Simulation summary

Within DD-PBE0 on HSE06 geometries, the Mo_In–F_i pair in bixbyite indium oxide (space group Ia-3) (charge 0, spin 1, on the In site with 6 O at a mean 2.19 Å, about C1 symmetry, nucleus: In with 6 O at 2.13 to 2.25 Å, 3.34 Å from the atom with the most spin) (remark: rough, as it's sensitive to the k-mesh; the isotropic part lacks core polarization) is found to have an isotropic ¹¹⁵In hyperfine coupling a of 129 MHz and an axial ¹¹⁵In hyperfine coupling b (A∥ = a + 2b) of 2.49 MHz.